DFT results

| Crystal | Symmetry | Theory | Calculated energy gap [eV] | lab value |
|---|---|---|---|---|
| Sr2BeAs2 | Ibam | DD-RSH-CAM with spin-orbit coupling | 1.4 | - |
| SnSiO4 | I41/amd | HSE | 4.2 | - |
| AlNbN2 | P63/mmc | r2SCANh | 1.5 | - |
| OsSiS | Pmn2_1 | HSE | 1.1 | - |
| Sc2SiO5 | P-1 | HSE | 5.9 | - |
| Cs2AgVTe4 | Fddd | DD-r2SCANH with spin-orbit coupling | 1.3 | - |
| 4H-Ag | P6_3/mmc | r2SCAN+rVV10 | 0.0 | Ag (phase not stated): band gap 0 eV (a metal, no gap) |
| Na2HfTeO6 | P-31c | r²SCAN | 3.6 | - |
| KLa2Te3 | P6_3/mmc | r2SCAN+rVV10 | 0.0 | - |
| tetragonal beta-Bi2O3 | - | G0W0 with spin-orbit coupling | 2.8 | band gap 2.58 eV (β, tetragonal) |
| ordered CaHf0.5Ti0.5O3 | P2_1/c | PBE0 | 5.4 | - |
| MgO | - | HSE | 6.5 | band gap 7.7 eV (approximate) |
| MgBe3Te4 | Pmn2_1 | HSE | 3.0 | - |
| LiAc2AgO4 | P2_1 | r²SCAN | 2.3 | - |
| AgUVO6 | P2_1/c | HSE | 3.0 | - |
| Rb2Bi2Hf3S10 | P4_2/m | HSE | 2.1 | - |